First-principles data

Within r2SCAN, TlCu₆O₈Br [Fm-3m, cubic] is found to have a CIE L* of 62, a redness (a*) of -2, a b* (CIELAB color) of 1 and a chroma (C*ab) of 2.
CsRh₂F₇ [C2/c, monoclinic] was studied in HSE06, where its calculated direct gap Eg^dir equals 3.18 eV and its calculated band gap including spin-orbit coupling equals 3.17 eV.
Nb4SnB2P [P-6m2] was studied in r2SCAN, where its mean atomic volume equals 15.3 Å³ per atom.
La₃BiO₇ [Cmcm, orthorhombic] was studied in HSE06, where its calculated direct gap Eg^dir equals 2.99 eV, its calculated band gap including spin-orbit coupling equals 2.76 eV and its calculated minimum direct band gap with spin-orbit coupling equals 3.01 eV.